Al2GeSiO7 (#8), (010) facet, slab thickness = 11.8 Å
functional: LDA
remark: doubtful: it includes the strain energy of another functional's geometry
surface energy σ: 1.99 J/m²

Cr4O4Br3Cl, 2D form
functional: r2SCAN
net spin moment: 1.00 μ_B/atom

Li-Mg compound Li3Mg2 (#12), (010) facet, slab thickness = 9.6 Å
functional: PET-OMat-S (machine-learned potential)
surface energy σ: 0.55 J/m²

Mo-Cu-Al compound Mo2CuAl5 (#123), neutral B interstitial (B_i), supercell size: 32 atoms
functional: PBEsol
density of states within about 0.4 eV of the Fermi energy: 0.211 states/eV per atom